First-principles data

| formula | symmetry | functional | result |
|---|---|---|---|
| ZrPtS4 | C2/m | PET-OMat-S+D3(BJ) (machine-learned potential) | arithmetic mean of the Voigt and Reuss shear moduli 25.60 GPa; E_VRH 64.01 GPa; isotropic Poisson ratio (VRH) 0.250 |
| NiAgCu2 | R3m | SevenNet-l3i5 (machine-learned potential) | arithmetic mean of the Voigt and Reuss shear moduli 36.17 GPa; E_VRH 99.79 GPa; elastic stiffness constant C11 217.8 GPa; elastic stiffness constant C12 118.8 GPa; elastic stiffness constant C13 95.71 GPa; elastic stiffness constant C33 194.0 GPa |
| AgAl5Cu | P-6m2 | SevenNet-0 (machine-learned potential) | arithmetic mean of the Voigt and Reuss shear moduli 21.20 GPa; E_VRH 58.88 GPa; elastic stiffness constant C11 106.3 GPa; elastic stiffness constant C12 69.96 GPa; elastic stiffness constant C13 76.82 GPa; elastic stiffness constant C33 148.4 GPa |
| TiTaRu2 | P4/mmm | MACE-MPA-0 (machine-learned potential) | arithmetic mean of the Voigt and Reuss shear moduli 58.77 GPa; E_VRH 162.2 GPa; elastic stiffness constant C11 324.5 GPa; elastic stiffness constant C12 159.5 GPa; elastic stiffness constant C13 203.1 GPa; elastic stiffness constant C33 249.2 GPa |